ScSH (P-6m2), (11-20) surface, 3.5 Å film
functional: HSE03
E_vac − E_VBM: 6.62 eV

Ti4C3Bi (R-3m), (11-20) facet, 6.3 Å thick
functional: r2SCAN+SOC
calculated energy band gap: 0.00 eV